## ordered ZnSn0.5Ge0.5P2 (I-4), sheared by +3.6% between the [100] and [001] axes
GGA-PBEsol results
ΔE vs. the undeformed cell: 4.984 meV atom⁻¹
shear stress component: 2.115 GPa

## D022 VAl3 (I4/mmm), -1.6% uniaxial strain along [100]
HSE results
cell volume per atom: 14.3 Å³ per atom